Computed values

Within r²SCAN+rVV10, the reaction O-H* + MoO2(acac)2 → O-MoO2(acac)* + Hacac (MoO2(acac)2 = bis(acetylacetonato)dioxomolybdenum) at a full inhibitor layer of acetylacetone (enol) (bound by Hacac + OH* → C5H7O2* + H2O; 3.6 per nm²), less one molecule per cell, on amorphous Al$_{2}$O$_{3}$ with 7.2×10¹⁴ OH/cm² (in-plane cell area 1.11 nm²) (remark: not checked against measurements; one patch of a glass that a learned potential made; the inhibitors move aside, over an unknown barrier; the slab has a lower form; the top may be a constrained point on the way into the layer) is found to have a transition-state energy (relative to the separated reactants) of 0.04 eV.

ZrCl4 adsorbed on a full inhibitor layer of butanethiol (bound by BuSH + OH* → C4H9S* + H2O; 3.3 per nm²), less one molecule per cell, on amorphous HfO2 with 6.7 OH per nm² (1.19 nm² cell, gas at 10 Pa) was studied in transition-state theory on HSE06-D3(BJ)//r²SCAN+rVV10 (remark: not checked against measurements; one patch of a glass that a learned potential made; with estimated vibrations), where its log10 of the equilibrium fractional coverage by the intact molecule, ignoring reactions (250 °C) equals 0.0.

Within transition-state theory on optB88-vdW//r²SCAN+rVV10, the reaction AlEt3 → C6H14Al* + H* (by C-H scission; AlEt3 = triethylaluminium) at a full inhibitor layer of butanethiol (bound by BuSH → C4H9S* + ½ H2; 6.1 per nm²) on Cu (111), bare (surface cell area 1.48 nm², p = 10 Pa) (remark: not checked against measurements; a surface atom is drawn up, over an unknown barrier; from a constrained structure, not a true saddle; with estimated vibrations) is found to have a log10 of the rate constant of the reaction from the adsorbed state in s⁻¹ (250 °C) of -14.1.

The reaction O-[C10H23Si]* + MoO2Cl2 → O-MoOCl2(O[C10H23Si])* at a full inhibitor layer of (dimethylamino)dimethyl(octyl)silane (bound by SiMe2(nOct)(NMe2) + H* → SiC10H23* + C2H7N; 2.8 per nm²) on amorphous SiO$_{2}$ with 4.1×10¹⁴ OH/cm² (in-plane cell area 1.45 nm²) was studied in optB88-vdW//r²SCAN+rVV10 (remark: not checked against measurements; one patch of a glass that a learned potential made; the slab has a lower form), where its reaction energy (from the separated reactants to the adsorbed products) equals -0.28 eV.